Computed values

Compound; Space group; System; Method; Remark; Result
elementary step CH2C(O)CHCHCHCH* + * → CH2C(O)CHCCHCH* + H* on Rh(111); -; -; rev-vdW-DF2; not checked against measurements; reaction energy with each species adsorbed separately -0.07 eV
Mg at the Σ7 symmetric tilt grain boundary of bcc Mo with boundary plane (321) and tilt axis [-111]; -; solute coverage of one atom per 0.93 nm²; PBEsol; only its sign in r2SCAN was checked against measurements; ΔW_sep per solute atom (Rice-Wang), solute at the most stable site of either fracture surface, negative for embrittlement -1.40 eV
low-density a-InGaZnO4 (ρ = 4.75 g/cm³); -; "In atom (neighbours O at 2.04, 2.06, 2.13, 2.18 and 2.31 Å; nearest metal Ga at 2.92 Å; 4.5 Å from the defect) at an O vacancy (charge +1; the missing O was bonded to 1 In and 3 Zn; nearest metals In at 2.1 Å, Zn at 2.1 Å, Zn at 2.4 Å, Zn at 3.0 Å and Zn at 3.1 Å)"; HSE06 on r2SCAN geometries; "not checked against measurements; a learned potential made the glass; it may ionize in a larger cell; this method's Ga and In couplings were 30 to 70% too small in two measured radicals; the isotropic part lacks core polarization; this form is never the stable one in HSE06"; "A_iso(¹¹⁵In) 246 MHz; smallest-magnitude principal value of the ¹¹⁵In hyperfine tensor 241 MHz; ¹¹⁵In hyperfine interaction along the principal axis of second-strongest coupling 242 MHz; principal ¹¹⁵In hyperfine coupling constant of greatest magnitude 254 MHz"
monoclinic HfO2; P21/c; Co on Hf's site, net spin 2 μB at charge +1 and 3 μB at charge 0, in a metastable form at charge 0; r2SCAN; "the same atoms are lower as another defect; the spin is unsure; a lower electronic state was found; such energies were too low in their lab check"; Eem^vert (e⁻ capture, initial q = +1) 3.08 eV
Si27C18O45H54 supercell representing low-k OSG (SiCOH) with 2 terminal methyls per 3 Si; -; reaction Si-O + HBr → Si-Br + H-O of one molecule with one Si-O bond, for a single site chosen for its low-energy product, bond length 1.64 Å, the Si under attack bound to 3 O and 1 C and the departing O to 2 Si at 134° to that bond; PBE0-D3(BJ) on r2SCAN+rVV10 geometries; "not checked against measurements; the glass is a bond-switching model"; energy of the unreacted molecule adjacent to the bond vs. the isolated molecule and guest-free glass -0.18 eV
the reaction CCHCHCHC* → CHCHC* + CHC* on Ru(10-11); -; -; harmonic transition-state theory on RPBE//rev-vdW-DF2; -; "lg(k_fwd/s⁻¹) at 200 °C 1.5; lg(k_fwd/s⁻¹) at 300 °C 3.5; lg(k_fwd/s⁻¹) at 400 °C 4.9; common logarithm of the rate constant of the back reaction in s⁻¹ per site, at 300 °C and unit coverages 3.2"
amorphous phase of In-Ga-Zn-O with 2:1:3 cation stoichiometry; -; "In atom (bonded to 5 O; 3.92 Å from the defect) at an O vacancy (charge 0; the missing O was bonded to 1 In, 2 Ga and 1 Zn; nearest metals Ga at 1.5 Å, In at 1.9 Å, Zn at 2.0 Å, Ga at 2.4 Å and In at 3.2 Å)"; r2SCAN; "such values missed their lab check, which had only other elements; a learned potential made the glass"; "quadrupole coupling constant C_Q of ¹¹⁵In 297 MHz; quadrupole asymmetry parameter η 0.69"
Si(100)-(2×1), with one Cl on each dimer atom; -; "C atom (in C6H10; bonded to 2 C, and to Si of the surface) of reacted 3-hexyne (turned into C6H10Cl (with Cl from the slab, on Si)), coverage 0.85 per nm²"; r2SCAN ΔSCF on r2SCAN+rVV10 geometries; "not checked against measurements; other products may be lower"; "core-level C 1s binding-energy shift (relative to C bonded to 2 C in gaseous hexyne) -0.53 eV; initial-state part of the C 1s shift (relative to C bonded to 2 C in gaseous hexyne) 1.90 eV; final-state (screening) part of the C 1s shift (relative to C bonded to 2 C in gaseous hexyne) -2.43 eV"
antipolar Pbca ZrO2 co-doped with 6.25% Y and 6.25% Sc on the cation sublattice and charge-compensated by 3.12% vacancies on the O sublattice; -; no applied stress, one SQS realization with cell contents Zr28Y2Sc2O62; r2SCAN+rVV10; not checked against measurements; "minimum pseudocubic lattice parameter 5.072 angstrom; pseudocubic lattice parameter bpc, with apc ≤ bpc ≤ cpc 5.111 angstrom; maximum pseudocubic lattice parameter 5.242 angstrom"
an adatom of C on free-standing monolayer InSe; -; -; r2SCAN+rVV10; "the same atoms are lower as another defect; such values missed their lab check"; "acceptor ionization energy (0/1-) 1.67 eV; (0/1-) level's depth below the conduction band minimum 0.41 eV; charge-state transition energy E(0/-1) on the absolute vacuum scale -4.60 eV"
an isolated pair of neutral N and Ni atoms; -; lowest electronic state found; scalar-relativistic r2SCAN; -; "highest occupied orbital eigenvalue εH at 0.4 Å -5.87 eV; highest occupied orbital eigenvalue εH at 0.45 Å -6.01 eV; highest occupied orbital eigenvalue εH at 0.5 Å -5.33 eV; highest occupied orbital eigenvalue εH at 0.6 Å -5.17 eV; highest occupied orbital eigenvalue εH at 0.7 Å -5.13 eV; highest occupied orbital eigenvalue εH at 0.8 Å -5.12 eV"
gas-phase dissociative electron attachment e⁻ + TiF3(NMe2) → TiF3 + NMe2⁻; -; -; B2GP-PLYP-D3(BJ)//ωB97X-D3(BJ); not checked against measurements; thermochemical threshold Eth(0 K) 2.84 eV
the gas-phase protolysis Cu(hfac)(vtms) + HCl → Cu(vtms)Cl + Hhfac; -; Hhfac: hexafluoroacetylacetone (enol), hfac: hexafluoroacetylacetonate, vtms: vinyltrimethylsilane, SiC5H12; PW6B95-D3(BJ)//ωB97X-D3(BJ); "the same calculation in ωB97M-V missed its lab check on activation energies; the saddle lies below the separated products"; activation enthalpy ΔH‡ at 298 K for the singlet pathway from isolated reactants 0.2 kJ mol⁻¹
gaseous Rh(Me-amd)(CO)⁻; -; doublet, anion of: carbonyl(N,N'-dimethylacetamidinato)rhodium; ωB97X-D3(BJ); -; zero-point energy 3.743 eV
cubic Cu; No. 225; open step edge parallel to [11-2] between (111) terraces, unreconstructed monatomic step, vicinal (465) surface, terrace width 12.6 Å, Cu atom with coordination number 8 (cutoff 3.03 Å); PBEsol; -; "outward displacement from the bulk position normal to the vicinal surface -0.09 angstrom; average bond length change relative to bulk -1.2 %; occupied d-band center relative to the Fermi level -2.51 eV"
the reaction CH3NHCCH* → CH3NCCH* + H* on Al/Co-terminated CoAl(110); -; -; harmonic transition-state theory on optB88-vdW//rev-vdW-DF2; the same calculation in rev-vdW-DF2 missed its lab check on barriers; "lg(k_fwd/s⁻¹) at 200 °C 5.6; lg(k_fwd/s⁻¹) at 300 °C 6.9; lg(k_fwd/s⁻¹) at 400 °C 7.8; common logarithm of the rate constant of the back reaction in s⁻¹ per site, at 300 °C and unit coverages 5.3; log10 of the fraction of gas-phase collisions with the surface that lead to reaction at 300 °C 0.0"
(111) facet of In2O3 in the bixbyite structure, hydroxylated to 3.4 bridging OH per nm²; -; "C atom (in C9H24HfN3; bonded to 3 H and N; C-N 1.45 Å) of the adsorbed product of the step O-H* + Hf(NEtMe)4 → O-Hf(NEtMe)3* + HNEtMe, adsorption density 0.56 nm⁻²"; PBEsol ΔSCF on r2SCAN+rVV10 geometries; "its lab check passed, but had no case like this; the product may have lower forms"; C 1s binding energy (referenced to the vacuum level of the adsorbate-free surface, calibrated to one measured line) 289.61 eV
non-crystalline Al2O3 with 7.2 surface OH groups per square nanometer; -; reaction Hf(NEtMe)4 → Hf(NEtMe)3* + NEtMe* (Hf(NEtMe)4 = tetrakis(ethylmethylamido)hafnium), 2.22 nm² surface unit cell, gas-phase pressure of 10 Pa; transition-state theory on ωB97M-V//r2SCAN+rVV10; "r2SCAN+rVV10 missed its lab check on sticking probabilities; includes a surface proton's move; one patch of a glass that a learned potential made; the product can fall back, so it assumes a further step that takes 1 s; the slab has a lower form; with estimated vibrations"; "log10(net TOF / s⁻¹) at 150 °C, without competing reactions -3.7; log10(net TOF / s⁻¹) at 250 °C, without competing reactions -5.8; log10(net TOF / s⁻¹) at 350 °C, without competing reactions -7.7; log10(net TOF / s⁻¹) at 450 °C, without competing reactions -9.1"
wurtzite GaN with 4.17% Mg and 4.17% Zr on the cation sublattice; -; fully relaxed, single Ga44Mg2Zr2N48 SQS, single domain; LDA; not checked against measurements; "stiffness tensor element c11 342 GPa; stiffness tensor element c12 138 GPa; stiffness tensor element c13 107 GPa; stiffness tensor element c33 365 GPa; stiffness tensor element c44 89 GPa"
reaction [Al(H2O)6]³⁺ + CH4N2O ⇌ [Al(CH4N2O)(H2O)5]³⁺ + H2O in aqueous solution; -; ligand, in any protonation state: urea; ωB97M-V/C-PCM//B3LYP-D4 with no outer waters; the same calculation in ωB97M-V/SMD missed its lab check; log K for binding at 25 °C 5.5
α-cristobalite SiO2(101) with 4.9 Q3 silanols (single Si-OH) per nm²; -; "reaction O-SiMe2(NMe2)* → O-SiHMe2* + MeN=CH2 (β-hydride elimination; following O-H* + SiMe2(NMe2)2 → O-SiMe2(NMe2)* + HNMe2; the grafted Si is bonded to one O of the surface), 1.63 nm² surface cell"; r2SCAN+rVV10; -; "R(Si-H) in the transition-state geometry, new bond 1.70 angstrom; TS bond length of the C–H bond that is cleaved 1.98 angstrom; TS bond length of the Si–N bond that is cleaved 1.84 angstrom; lower bound on the imaginary vibrational wavenumber of the transition state 615 cm⁻¹"
SiH3 elimination from gaseous Co(SiH3)(CO)4⁺ yielding Co(CO)4⁺; -; -; ωB97M-V//ωB97X-D3(BJ); "not checked against measurements; far from the other functionals; the double hybrid and the other functionals disagree; a ground state's spin is unsure"; 0 K dissociation energy 1.70 eV
3-layer stack of MoSi2N4 in AbBcBbA CaAbAaC AcCbCcA stacking; -; stacking sequence read from the bottom up, capital letters denote anions; LDA; not checked against measurements; "lattice parameter fixed to that of the isolated monolayer 2.878 angstrom; Δφ (electrostatic potential in vacuum, above minus below) -135.5 mV; OOP 2D polarization (positive when pointing up) -1.200 pC/m"
amorphous oxide of In and Ga in the atomic ratio 2:1; -; "Ga atom (neighbours O at 1.81, 1.86 and 1.87 Å; nearest metal Ga at 3.12 Å; 1.83 Å from the defect) with the most spin in its sphere at an O vacancy (charge +1; the missing O was bonded to 2 In and 1 Ga; nearest metals Ga at 1.8 Å, In at 2.2 Å, In at 2.6 Å, In at 3.2 Å and In at 3.4 Å)"; HSE06 on r2SCAN geometries; "a learned potential made the glass; it may ionize in a larger cell; this form is never the stable one in HSE06"; "Ns↑ − Ns↓ in the atom's PAW sphere 0.071 electrons; atomic p spin population (PAW sphere) 0.084 electrons; d spin density integrated over the atom's PAW sphere 0.014 electrons"
the reaction Ti(N(CH3)2)2Cl2* + Al* → Ti(N(CH3)2)2Cl* + AlCl* on Al-terminated γ-TiAl(110); -; -; harmonic transition-state theory on optB88-vdW//rev-vdW-DF2; the same calculation in rev-vdW-DF2 missed its lab check on barriers; "log10 of the forward rate constant in s⁻¹ at 200 °C, per site at unit coverages 8.2; log10 of the forward rate constant in s⁻¹ at 300 °C, per site at unit coverages 9.0; log10 of the forward rate constant in s⁻¹ at 400 °C, per site at unit coverages 9.6; common logarithm of the rate constant of the back reaction in s⁻¹ per site, at 300 °C and unit coverages 1.9"
an O vacancy near the interface of amorphous Al2O3 on bixbyite In2O3(001); -; 5.2 Å into the amorphous Al2O3 from interface 1, at a site bonded to 3 Al; HSE06; "one site in one model; shallow levels aren't counted; the defect moves or rebonds away from this site; a nearby site is lower; a lower state of another sort isn't counted; a lower structure may be missing"; "most stable charge state for EF at the bixbyite In2O3 VBM 2 e; thermodynamically stable charge state q at EF = Ec of bixbyite In2O3 1 e"
gaseous C6F14⁺; -; doublet, cation of: perfluorohexane; ωB97X-D3(BJ); -; "min. signed Hirshfeld charge on one F atom -0.04 e; most positive Hirshfeld charge on a single F atom 0.02 e; min. signed Hirshfeld charge on one C atom 0.16 e; most positive Hirshfeld charge on a single C atom 0.25 e; lowest Hirshfeld spin population on a single F atom 0.01; maximum Hirshfeld spin population on a single F atom 0.07"
amorphous phase of In-Ga-Zn-O with 1:1:4 cation stoichiometry; -; "O vacancy (charge +1; the missing O was bonded to 4 Zn; nearest metals Zn at 1.8 Å, Zn at 1.9 Å, Zn at 2.0 Å, Zn at 3.0 Å and Zn at 3.3 Å)"; LAK on r2SCAN geometries; "not checked against measurements; a learned potential made the glass; it may ionize in a larger cell; this form is never the stable one in HSE06"; "standard deviation σ of the entire In, Ga and H hyperfine pattern in ESR 24.4 mT; second-moment width √M2 of the full In, Ga and H ESR hyperfine envelope omitting the nucleus with the largest share of M2 19.5 mT; spin participation ratio (as a fraction of a cell of about 160 atoms) 0.074"
cubic CoSi; No. 198; rhenium dopant on a silicon site; PBEsol + defect scattering theory; "not checked against measurements; only the initial slope, as a whole at.% may add far less; may not be converged with the cell's size"; specific residual resistivity (dilute limit) 441 μΩ cm per at.%
Ru on the Ni site at the (110) twin boundary in MnP-type NiSi; -; site of lowest segregation energy, one solute atom per 0.68 nm²; r2SCAN; -; "minimum Ru-Si distance from the solute 2.34 angstrom; minimum Ru-Ni distance from the solute 2.66 angstrom; Bader charge on the Ru solute atom -0.96 e; site volume of the Ru solute from Voronoi tessellation 12.0 Å3"
elementary step CFO* + * → CF* + O* on W(110); -; -; r2SCAN+rVV10//rev-vdW-DF2; not checked against measurements; reaction energy with each species adsorbed separately -1.89 eV
gaseous Pt(CO)3(CNMe); -; CNMe: methyl isocyanide; PBE0-D3(BJ); -; "molecular dipole moment 6.01 D; orbital energy of the HOMO -6.88 eV; calculated HOMO-LUMO separation 6.33 eV; zero-point vibrational correction 185.6 kJ mol⁻¹; standard molar entropy at 298 K 475 J/(mol K); harmonic IR peak position of the most intense band 2111 cm⁻¹"